Computed values

PtNi2 [Cmcm] by PBEsol+DMFT => largest persistent d-electron local moment in the paramagnet 0.334 Bohr magnetons, instantaneous d-shell moment (maximum over sites) 1.064 Bohr magnetons, quasiparticle mass renormalisation 1.897
Zr3TiMoC5 [Cm], neutral C vacancy (site 2 of 5), 30-atom cell, from the pure elements by MACE-MPA-0 (machine-learned potential) => ΔE_f 0.48 eV
Ca3CrN3 [Cmcm], (001) surface plane, d_slab = 7.5 Å by DFT (PBEsol) => magnetic moment per atom 0.14 μB per atom
half-Heusler ZrRuSb, germanium on the antimony site, sublattice concentration 1/8 by HSE06 hybrid DFT => electronic DOS in a window of about ±0.4 eV centered on the Fermi energy 0.954 states/eV per atom
Mg6SSe5 [C2/m] by DFT (PBEsol) (remark: doubtful) => CBM effective mass 0.29 mₑ
HgZn2S2Se [P3m1], gold on the mercury site, sublattice concentration 1/4 by HSE06 hybrid DFT => theoretical highest occupied to lowest unoccupied eigenvalue gap 0.000 eV
AsS [C2/m], bromine on the sulfur site, sublattice concentration 1/24 by optPBE-vdW => electronic DOS in a window of about ±0.4 eV centered on the Fermi energy 0.150 states/eV per atom
Nb3Au [Pm-3n], Y substituting for Nb, 1 in 24 by HSE06 hybrid DFT => electronic DOS in a window of about ±0.4 eV centered on the Fermi energy 0.872 states/eV per atom
SrAu3Si2 [C2/m] by HSE06 hybrid DFT => theoretical VBM–CBM gap 0.00 eV
YIrAsO [P4/nmm], neutral interstitial nitrogen atom, supercell size: 32 atoms, reference: pure elements by HSE06 hybrid DFT (remark: doubtful: it includes the strain energy of another functional's geometry) => ΔE_f 1.66 eV
Mg2LaSi2 [I4/mmm], neutral magnesium vacancy, supercell size: 25 atoms, reference: pure elements by mBEEF (remark: doubtful: it includes the strain energy of another functional's geometry) => ΔE_f 1.50 eV
BaHSeBr [Cmc21] by PBEsol+D3(BJ) => m_h* (harmonic average over directions) 1.574 mₑ